DFT results

The reaction [C5H7O2]* + Hf(MeCp)2Me(OMe) → Me* + [C5H7O2]Hf(MeCp)2(OMe) (Hf(MeCp)2Me(OMe) = methoxo(methyl)bis(methylcyclopentadienyl)hafnium) at a full inhibitor layer of acetylacetone (enol) (bound by Hacac + NH2* → C5H7O2* + NH3; 3.4 per nm²), less one molecule per cell, on a-Si3N4 with 4.3 NH2/nm² and 4.3 NH/nm² (1.16 nm² cell, gas at 10 Pa) was studied in transition-state theory on r2SCAN+rVV10 (remark: not checked against measurements; a higher saddle may lie on the way; an unconfirmed saddle; its edge-sharing tetrahedra may be unusually reactive; one patch of a glass that a learned potential made; the slab has a lower form; with estimated vibrations), where its log10 of net reaction events per site per second at 150 °C, disregarding competing reactions equals -35.6, its log10 of net reaction events per site per second at 250 °C, disregarding competing reactions equals -29.8 and its log10 of net reaction events per site per second at 350 °C, disregarding competing reactions equals -25.8. The reaction [C11H19O2]* + MoCl5 → Cl* + [C11H19O2]MoCl4 at a full inhibitor layer of 2,2,6,6-tetramethyl-3,5-heptanedione (enol) (bound by Hthd + OH* → C11H19O2* + H2O; 1.4 per nm²) on amorphous SiO2 surface bearing 4.1 OH groups per nm² (1.45 nm² cell, gas at 10 Pa) was studied in transition-state theory on optB88-vdW//r2SCAN+rVV10 (remark: not checked against measurements; from a constrained structure, not a true saddle; one patch of a glass that a learned potential made; the final products' energy is unknown; the reference layer relaxed to a lower form; the slab has a lower form; with estimated vibrations), where its log10 of net reaction events per site per second at 250 °C, disregarding competing reactions equals -31.9, its log10 of net reaction events per site per second at 400 °C, disregarding competing reactions equals -25.2 and its log10 of net reaction events per site per second at 550 °C, disregarding competing reactions equals -20.8. The reaction Et2S → C4H9S* + H* (by C-H scission; Et2S = diethyl sulfide) on clean tungsten (110) surface (1.13 nm² cell, gas at 10 Pa) was studied in transition-state theory on rev-vdW-DF2//r2SCAN+rVV10 (remark: this method missed its lab check on sticking probabilities), where its log10 of net reaction events per site per second at 150 °C, disregarding competing reactions equals 4.4, its log10 of net reaction events per site per second at 250 °C, disregarding competing reactions equals 4.4, its log10 of net reaction events per site per second at 350 °C, disregarding competing reactions equals 4.3 and its log10 of net reaction events per site per second at 450 °C, disregarding competing reactions equals 4.3. Within transition-state theory on optB88-vdW//r2SCAN+rVV10, the reaction O-[C3H9Si]* + Hf(NMe2)4 → O-Hf(NMe2)3* + [C3H9Si]NMe2 (Hf(NMe2)4 = tetrakis(dimethylamido)hafnium) at a full inhibitor layer of (diethylamino)trimethylsilane (bound by SiMe3(NEt2) + H* → SiC3H9* + C4H11N; 2.5 per nm²) on amorphous HfO2 surface bearing 6.7 OH groups per nm² (1.19 nm² cell, gas at 10 Pa) (remark: not checked against measurements; an unconfirmed saddle; one patch of a glass that a learned potential made; other bonds change too; with estimated vibrations) is found to have a log10 of net reaction events per site per second at 150 °C, disregarding competing reactions of -17.2, a log10 of net reaction events per site per second at 250 °C, disregarding competing reactions of -15.4 and a log10 of net reaction events per site per second at 350 °C, disregarding competing reactions of -14.1. The reaction MoCl5 → MoCl4* + Cl* at a full inhibitor layer of bis(dimethylamino)dimethylsilane (bound by SiMe2(NMe2)2 → SiC6H17N2* + ½ H2; 2.0 per nm²), less one molecule per cell, on clean molybdenum (110) surface (1.54 nm² cell, gas at 10 Pa) was studied in transition-state theory on r2SCAN+rVV10 (remark: not checked against measurements; an upper limit; other bonds change too; with estimated vibrations), where its log10 of net reaction events per site per second at 250 °C, disregarding competing reactions equals 4.1, its log10 of net reaction events per site per second at 400 °C, disregarding competing reactions equals 4.1 and its log10 of net reaction events per site per second at 550 °C, disregarding competing reactions equals 4.0. The reaction [C6H5S]* + Mo(CO)6 → [C6H5S]Mo(CO)5* + CO at a full inhibitor layer of benzenethiol (bound by PhSH + OH* → C6H5S* + H2O; 2.7 per nm²) on amorphous Al2O3 surface bearing 7.2 OH groups per nm² (1.11 nm² cell, gas at 10 Pa) was studied in transition-state theory on HSE06-D3(BJ)//r2SCAN+rVV10 (remark: not checked against measurements; from a constrained structure, not a true saddle; one patch of a glass that a learned potential made; the slab has a lower form; with estimated vibrations), where its log10 of net reaction events per site per second at 150 °C, disregarding competing reactions equals -6.4, its log10 of net reaction events per site per second at 250 °C, disregarding competing reactions equals -5.2 and its log10 of net reaction events per site per second at 350 °C, disregarding competing reactions equals -4.4. The reaction Hf(NMe2)4 → C8H23HfN4* + H* (by C-H scission; Hf(NMe2)4 = tetrakis(dimethylamido)hafnium) at a full inhibitor layer of hexamethyldisilazane (bound by SiMe3(NHSiMe3) → Si2C6H18N* + ½ H2; 1.9 per nm²) on clean ruthenium (0001) surface (1.57 nm² cell, gas at 10 Pa) was studied in transition-state theory on rev-vdW-DF2//r2SCAN+rVV10 (remark: not checked against measurements; assumes that the H is carried off; other bonds change too; with estimated vibrations), where its log10 of net reaction events per site per second at 150 °C, disregarding competing reactions equals -8.9, its log10 of net reaction events per site per second at 250 °C, disregarding competing reactions equals -8.5 and its log10 of net reaction events per site per second at 350 °C, disregarding competing reactions equals -8.2. The reaction C6H6N* + H2O → aniline + OH* at a full inhibitor layer of aniline (bound by aniline → C6H6N* + ½ H2; 4.5 per nm²) on clean (100) surface of TiN (1.78 nm² cell, gas at 10 Pa) was studied in transition-state theory on rev-vdW-DF2//r2SCAN+rVV10 (remark: r2SCAN+rVV10 missed its lab check on layers' densities and losses), where its log10 of net reaction events per site per second at 150 °C, disregarding competing reactions equals 1.1, its log10 of net reaction events per site per second at 250 °C, disregarding competing reactions equals 3.5, its log10 of net reaction events per site per second at 350 °C, disregarding competing reactions equals 4.0 and its log10 of net reaction events per site per second at 450 °C, disregarding competing reactions equals 4.2.